Formula & Space group & Case & Functional & Remark & Result \\
\hline
chalcopyrite AgGaSe₂ & - & Pd_Ag defect, 1 in 10 & r2SCAN+rVV10 & - & net magnetic moment of the simulation cell (spin only) 1 μ_B; highest spin magnetic moment among all atomic sites 0.528 μ_B \\
NaCl-type NpN & - & V_Np⁰ defect, 32-atom cell & OFR2 & doubtful & net magnetic moment of the simulation cell (spin only) 42.34 μ_B \\
PoBiBr & P3m1 & - & rVV10 & - & lowest optical phonon frequency at Γ (imaginary shown as negative) 65.71 cm⁻¹ \\
lanthanum ruthenium silicide (La₂RuSi) & R3m & (11-20) surface plane, 6.3 Å film & GGA-PBEsol & - & surface energy 1.1 J/m2 \\
calcium copper arsenide (CaCu₂As₂) & Cmme & Zn_Cu defect (5-fold site), 1 in 12 & GGA-PBEsol & - & density of states N(E) averaged over approximately E_F ± 0.4 eV 0.259 states/eV per atom \\
silver aluminum oxide (AgAlO₂) & Pna2₁ & Se_Ag defect, 1 in 8 & r²SCAN & - & energy of substitution 2.1 eV \\
In₄PAsBiSb & Pm & - & GGA-PBEsol & - & S-wave velocity of the polycrystalline material 1.836 km s⁻¹; Debye temperature from elastic wave velocities 194.2 K \\
CsLaCdTe3 & Cmcm & neutral La vacancy, 36-atom cell & WC & - & net magnetic moment of the simulation cell (spin only) 1 μ_B; highest spin magnetic moment among all atomic sites 0.219 μ_B \\
lanthanum zinc germanide (La₂Zn₃Ge) & Pmm2 & - & r2SCAN+D3(BJ)-ATM+SOC & - & density of states N(E) averaged over approximately E_F ± 0.4 eV 0.767 states/eV per atom \\
Ba₂PtPdGa₆ intermetallic & R-3m & (11-20) surface plane, 13.1 Å film & MACE-MPA-0 (machine-learned potential) & doubtful: the cells may differ in a second way, such as a distortion that only some of them made, so their differences needn't come from the stated change & surface energy 0.6 J/m2 \\
GeS2 & P42/nmc & Bi substituting for S, 1 in 16 & r2SCAN+D3(BJ) & doubtful: the moment doesn't fit the electron count, so bands are partly filled on this k-mesh & calculated occupied-unoccupied gap 0.000 eV \\
B₄P₂AsSb & P-4m2 & V_As⁰ defect, 32-atom cell & GGA-PBEsol & - & calculated occupied-unoccupied gap 0.000 eV \\
SrYPt₂Ga₂ intermetallic & C2/m & V_Sr⁰ defect, 24-atom cell & GGA-PBEsol & - & density of states N(E) averaged over approximately E_F ± 0.4 eV 0.611 states/eV per atom \\
NiAs-type MgTe & - & P_Te defect, 1 in 24 & r²SCAN & - & a-axis length 4.189 Å; c lattice constant 6.850 Å; average of the 6 shortest interatomic distances from the doping site 2.658 Å; change in cell volume per atom -1.130 % \\
SrTlO₂Br & P2₁/m & - & r²SCAN & - & formation energy from the elements -1.8 eV atom⁻¹ \\
RbUCuS3 & Cmcm & Zn substituting for Cu, 1 in 6 & vdW-DF2 & - & density of states N(E) averaged over approximately E_F ± 0.4 eV 0.545 states/eV per atom; spin polarization P close to the Fermi level 98.57 %; net magnetic moment of the simulation cell (spin only) 13 μ_B; highest spin magnetic moment among all atomic sites 2.160 μ_B \\
Ta3Nb8 & C2/m & (001) surface, 18.6 Å film & HSE12 & doubtful: it includes the strain energy of another functional's geometry & surface energy 2.7 J/m2 \\
potassium barium antimonide (KBaSb) & P6₃/mmc & (11-20) surface plane, 6.0 Å film & PET-OMat-S (machine-learned potential) & - & surface energy 0.3 J/m2 \\
LaY₂Fe₉ intermetallic & R-3m & - & MACE-MPA-0 (machine-learned potential) & - & C44 50.95 GPa; highest zone-center phonon frequency of the computed cell 214.4 cm⁻¹; Poisson's ratio (Voigt–Reuss–Hill average) 0.306; polycrystalline longitudinal sound velocity 4.921 km s⁻¹; S-wave velocity of the polycrystalline material 2.601 km s⁻¹; Debye temperature from elastic wave velocities 343.7 K \\
hafnium germanide (Hf₃Ge₂) & P4/mbm & Ir_Ge defect, 1 in 12 & optPBE-vdW & - & density of states N(E) averaged over approximately E_F ± 0.4 eV 0.702 states/eV per atom \\
BaAg & - & (010) film, about 10 Å thick, with Cu for the outermost Ag & optB88-vdW & - & calculated band gap E_g 0.0 eV \\
tantalum tin sulfide (TaSnS₄) & P2₁/m & vanadium on the Ta site, 1 in 4 & PBEsol+DMFT & - & largest lasting magnetic moment of any d shell in the paramagnetic regime 2.235 μ_B; largest unscreened (instantaneous) d-shell local moment 2.624 μ_B \\
magnesium tin oxide (MgSn₂O₅) & Cmc2₁ & V_Sn⁰ defect (site 2 of 2), 32-atom cell & RS-DDH & - & calculated maximum gap around the Fermi energy 3.815 eV; calculated occupied-unoccupied gap 3.815 eV; net magnetic moment of the simulation cell (spin only) 2 μ_B; highest spin magnetic moment among all atomic sites 0.556 μ_B \\
1T-NbSe₂ & - & - & rVV10 & - & density of states N(E) averaged over approximately E_F ± 0.4 eV 0.566 states/eV per atom \\
RhCu₅ intermetallic & R32 & (10-10) surface plane, 5.1 Å film & r2SCAN+SOC & - & WF 4.5 eV \\
Ge₇Si₄C & Cm & Si_Ge⁰ defect (site 5 of 7), 36-atom cell & r2SCAN+SOC & - & density of states N(E) averaged over approximately E_F ± 0.4 eV 0.063 states/eV per atom \\
RhPt₂Cu₈ intermetallic & C2/m & - & MACE-MPA-0 (machine-learned potential) & without LO-TO splitting & highest Γ-point phonon frequency 213 cm⁻¹ \\
Ti₄CrPd₃ intermetallic & P4/mmm & (1 1 0) surface plane, 6.2 Å film & GGA-PBEsol & - & total magnetic moment per atom 0.1 μB per atom \\
platinum antimonide (Pt₈Sb) & I4/mmm & - & OFR2 & - & density of states N(E) averaged over approximately E_F ± 0.2 eV 1.052 states/eV per atom \\
barium silver nitride (Ba₄Ag₂N) & - & (010) film, about 12 Å thick (on the ordered crystal's own axes), with Sr for the outermost Ba & HSE & - & WF 2.4 eV \\
Ta2Pd9Ni & P4/mmm & neutral Ni-on-Ta antisite, 48-atom cell, from the pure elements & r2SCAN+rVV10 & doubtful: it includes the strain energy of another functional's geometry & defect formation energy 1.8 eV \\
calcium nickel gallium silicide (Ca₂Ni₃GaSi₄) & C222 & Pd_Ni defect (4-fold site), 1 in 9 & r²SCAN & - & a-axis length 5.636 Å; lattice parameter b 5.628 Å; c lattice constant 9.894 Å; average of the 4 shortest interatomic distances from the doping site 2.562 Å; change in cell volume per atom 1.165 % \\